S substituting for Cu at the coincidence interface of Al-terminated θ-CuAl2(001) with Ta-terminated WC-type TaN(0001), one solute atom per 1.08 nm², matched at 3:15 surface cells, rotated by 15°, TaN strained by 0.1% and -3.7% by DFT (r2SCAN) (remark: not checked against measurements; an idealized interface, with no sites tried inside the TaN; the solute relaxes over 1 Å off that site) -> segregation energy from its most stable form, off the lattice sites beside an empty Cu site, in bulk CuAl2 (negative if bound) (most stable site) -1.40 eV